Computed values

Q: What does mBEEF give for the (100) face of Co₂NiAl in I-4m2, #119 (slab thickness = 5.4 Å)?
A: The average DOS within approximately ±0.2 eV of the Fermi level is 0.550 states/eV per atom, the spin polarization near E_F is -18.45 % and the highest spin moment of any atom is 1.810 μ_B.

Q: What does r²SCAN give for a neutral La vacancy defect (next to 5 Ge and 2 Pd) in La₃PdGe₃ in Imm2, #44 (35 atoms per supercell, pure elements as reference)?
A: The formation energy is 3.18 eV.

Q: What does HSE give for Cs substituting for Rb (site 1 of 2) in Rb3InI4 in Cmmm (1 in 12)?
A: The calculated largest energy gap near the Fermi level is 3.701 eV and the calculated ε(lowest unoccupied) − ε(highest occupied) is 3.701 eV.

Task: estimate the HSE result for the (100) surface of Rb2MgCl2I2 in I4/mmm (10.2 Å film).
Answer: average nearest-neighbor distance 2.859 angstrom, slab thickness d between the centres of the outermost atoms 8.258 angstrom and closest atom–atom distance 2.459 angstrom

Task: estimate the HSE result for MgSc₃Ni₂ in P4/mmm, #123.
Answer: calculated E_g 0.00 eV

Q: What does GGA-PBEsol give for La₂MnPd₃Sb₄ in C222, #21 (remark: not the ground state)?
A: The unit-cell edge length a is 6.443 angstrom, the cell parameter along the b axis is 6.459 angstrom and the c is 10.72 angstrom.

Q: What does GGA-PBEsol give for a substitutional Cr impurity at the Fe site in ZrFe₃B₂ in P6/mmm, #191 (1 out of 18)?
A: The substitution energy is 0.68 eV.

Task: estimate the r²SCAN result for a neutral In-on-Ni antisite (next to 8 In and 3 Ni) in Ni5AgIn9 in P31m (30-atom cell).
Answer: avg. 1NN radial relaxation around the defect (+ outward, − inward) 0.104 angstrom and largest atomic shift in the host crystal 0.255 angstrom

Task: estimate the r2SCAN+SOC result for the (100) face of Ba₃Sr₂Ca in Cmmm, #65 (slab thickness = 6.6 Å) (remark: doubtful: it includes the strain energy of another functional's geometry).
Answer: surface energy σ 0.34 J m⁻²

Task: estimate the HSE result for a substitutional Mg impurity at the In site (site 2 of 2) in ScIn₂N₃ in Cc, #9 (1 out of 12).
Answer: calculated largest energy gap near the Fermi level 1.832 eV, calculated ε(lowest unoccupied) − ε(highest occupied) 0.000 eV and highest spin moment of any atom 0.120 μ_B

Q: What does DD-RSH-CAM give for a substitutional Sb impurity at the Se site (next to 2 Ba, 1 Ca and 3 Sr) in BaSr₂CaSe₄ in P2/m, #10 (1 out of 16) (remark: doubtful: the run may have ended in a false, metastable or unconverged electronic or spin state)?
A: The calculated largest energy gap near the Fermi level is 1.830 eV and the calculated ε(lowest unoccupied) − ε(highest occupied) is 0.000 eV.

Task: estimate the r²SCAN result for a neutral Sc vacancy defect (site 1 of 2) in Sc₂Ge₂Se₅ in Cm, #8 (36-atom simulation cell).
Answer: avg. 1NN radial relaxation around the defect (+ outward, − inward) 0.100 angstrom and largest atomic shift in the host crystal 0.362 angstrom